tetragonal AgAlSiSe4 (space group I-4), substitutional Mn on the Ag site, 1 in 5 by AM05 → total magnetic moment per cell 4.074 μ_B, maximum spin magnetic moment on a single atom 3.767 μ_B
chalcopyrite-type ZnSnP2, substitutional Mo on the Sn site, 1 in 10 by PBEsol+U → total magnetic moment per cell 2.002 μ_B, maximum spin magnetic moment on a single atom 1.341 μ_B
triclinic Ga4Al4P7As (space group P1), neutral interstitial H, 32-atom cell by N12 (remark: doubtful) → total magnetic moment per cell 0.070 μ_B, maximum spin magnetic moment on a single atom 0.009 μ_B
tetragonal Sr2FeReO6, substitutional Ba on the Sr site, 1 in 6 by HSE06 hybrid DFT (remark: doubtful) → total magnetic moment per cell 9 μ_B, maximum spin magnetic moment on a single atom 4.100 μ_B
rhombohedral CoOsF6 (space group R-3), substitutional Cr on the Co site, 1 in 4 by r2SCAN+rVV10 → total magnetic moment per cell 19 μ_B, maximum spin magnetic moment on a single atom 2.700 μ_B
tetragonal LaVO4 (space group I41/amd), substitutional Gd on the vanadium site, 1 in 6 by PBEsol+SOC → total magnetic moment per cell 4.959 μ_B, maximum spin magnetic moment on a single atom 6.452 μ_B, maximum absolute site-resolved orbital moment m_orb 0.059 μ_B
rhombohedral In3Ga3AlP7 (space group R3m), substitutional Cd on the In site (site 3 of 3), 1 in 9 by TASK (remark: doubtful: the moment doesn't fit the electron count, so bands are partly filled on this k-mesh) → total magnetic moment per cell 0.554 μ_B, maximum spin magnetic moment on a single atom 0.052 μ_B
In2GaAlN4 (space group P-42m), neutral Ga vacancy, 32-atom cell by r2SCAN meta-GGA → total magnetic moment per cell 3 μ_B, maximum spin magnetic moment on a single atom 0.523 μ_B
rhombohedral Rb2AuCl (space group R-3m), substitutional S on the Cl site, 1 in 7 by r2SCAN+D4 → total magnetic moment per cell 1 μ_B, maximum spin magnetic moment on a single atom 0.855 μ_B
monoclinic PtNi2Ag3O6 (space group C2/m), neutral Ag vacancy defect (site 1 of 2), 36-atom cell by HSE06 hybrid DFT → total magnetic moment per cell 8 μ_B, maximum spin magnetic moment on a single atom 1.718 μ_B
monoclinic V3GaO8 (space group Cm), substitutional Ti on the vanadium site (site 1 of 3), 16.7% Ti by r2SCAN meta-GGA → total magnetic moment per cell 3 μ_B, maximum spin magnetic moment on a single atom 0.826 μ_B
MgSc2VO6 (space group P1), neutral O vacancy (site 1 of 6), 30-atom cell by optPBE-vdW → total magnetic moment per cell 5 μ_B, maximum spin magnetic moment on a single atom 1.656 μ_B
tetragonal ZnAl2Se4 (space group P-42m), substitutional Ga on the Zn site, 1 in 8 by GGA-PBEsol (remark: doubtful) → total magnetic moment per cell 0.500 μ_B, maximum spin magnetic moment on a single atom 0.121 μ_B
kesterite Cu2ZnSnSe4, substitutional Co on the Sn site, 1 in 5 by r2SCAN meta-GGA (remark: doubtful: the moment doesn't fit the electron count, so bands are partly filled on this k-mesh) → total magnetic moment per cell 1.228 μ_B, maximum spin magnetic moment on a single atom 2.181 μ_B
tetragonal Sr2PtH4 (space group I4/mmm), neutral H vacancy defect (1-fold site), 35-atom cell by GGA-PBEsol → total magnetic moment per cell 1 μ_B, maximum spin magnetic moment on a single atom 0.088 μ_B
Y2C3N6 (space group R-3c), Ti substituting for Y, 1 in 8 by GGA-PBEsol → total magnetic moment per cell 1 μ_B, maximum spin magnetic moment on a single atom 0.754 μ_B
monoclinic Hf3Si3N8 (space group C2), neutral N vacancy defect (site 3 of 4), 28-atom cell by mBJ → total magnetic moment per cell 1 μ_B, maximum spin magnetic moment on a single atom 0.343 μ_B
rhombohedral MgFe3C (space group R-3m), substitutional P on the C site, 1 in 7 by HSEsol → total magnetic moment per cell 54.1 μ_B, maximum spin magnetic moment on a single atom 2.724 μ_B
orthorhombic GaF3 (space group Cmcm), neutral F vacancy defect (site 4 of 4), 24-atom cell by OFR2 → total magnetic moment per cell 1 μ_B, maximum spin magnetic moment on a single atom 0.340 μ_B
monoclinic GeS2O8 (space group C2/m), neutral interstitial Li, 33-atom cell by r2SCAN meta-GGA → total magnetic moment per cell 1 μ_B, maximum spin magnetic moment on a single atom 0.397 μ_B
Al6C3N2 (space group R-3m), Si substituting for Al (next to 1 C and 3 N), 1 in 24 by optPBE-vdW (remark: doubtful) → total magnetic moment per cell 0.127 μ_B, maximum spin magnetic moment on a single atom 0.003 μ_B
monoclinic ordered CdSe0.25Te0.75 (space group Pc), substitutional Bi on the Te site (site 2 of 3), 1 in 12 by MVS (remark: doubtful) → total magnetic moment per cell 0.991 μ_B, maximum spin magnetic moment on a single atom 0.401 μ_B
orthorhombic ordered CdS0.25Te0.75 (space group Pmm2), substitutional Sb on the Cd site (next to 4 Te), 1 in 16 by rMS-RPBEl (remark: doubtful: the moment doesn't fit the electron count, so bands are partly filled on this k-mesh) → total magnetic moment per cell 0.749 μ_B, maximum spin magnetic moment on a single atom 0.178 μ_B
monoclinic Ag2Ga2Se3Po (space group C2), substitutional As on the Se site (site 1 of 2), 1 in 12 by DFT-LDA (remark: doubtful) → total magnetic moment per cell 0.196 μ_B, maximum spin magnetic moment on a single atom 0.070 μ_B
rhombohedral Cs3SbTe3 (space group R3m), substitutional Pb on the Sb site, 1 in 4 by GGA-PBEsol → total magnetic moment per cell 0.990 μ_B, maximum spin magnetic moment on a single atom 0.128 μ_B
tetragonal K3InBr4 (space group I4/mmm), neutral Br vacancy defect (next to 1 In and 5 K), 32-atom cell by r2SCAN meta-GGA → total magnetic moment per cell 1 μ_B, maximum spin magnetic moment on a single atom 0.263 μ_B
CsCl-type MnPd, substitutional Fe on the Mn site, 1 in 16 by HSE12s (remark: doubtful) → total magnetic moment per cell 0.587 μ_B
rhombohedral LaGaO3, substitutional Ti on the Ga site, 25% Ti by TASK → total magnetic moment per cell 1 μ_B, maximum spin magnetic moment on a single atom 0.855 μ_B
ilmenite-type ZnSiO3, substitutional Ag on the Zn site, 1 in 8 by r2SCAN meta-GGA → total magnetic moment per cell 1 μ_B, maximum spin magnetic moment on a single atom 0.457 μ_B
SnGaF5 (space group C2/c), Bi substituting for Sn, 25% Bi by PBEsol+D3 → total magnetic moment per cell 1 μ_B, maximum spin magnetic moment on a single atom 0.557 μ_B
PbFCl-type NdSeF, neutral Nd vacancy defect, 24-atom cell by r2SCAN meta-GGA (remark: doubtful: the cell isn't fully relaxed) → total magnetic moment per cell 18.47 μ_B, maximum spin magnetic moment on a single atom 2.706 μ_B
CuCrO2 (space group Cmcm), neutral O vacancy, 32-atom cell by r2SCAN meta-GGA → total magnetic moment per cell 0.000 μ_B, maximum spin magnetic moment on a single atom 2.612 μ_B